Simulation summary

DFT (PBEsol) predicts that the (10$\bar{1}$0) Nb$_{2}$C surface (space group P$\bar{3}$m1) (t$_{film}$ = 13.5 Å) has a surface energy of 3.35 J/m².

DFT (PBE) gives the (10$\bar{1}$0) TiVC$_{2}$ surface (space group R$\bar{3}$m) (t$_{film}$ = 3.5 Å) a surface energy of 2.82 J/m².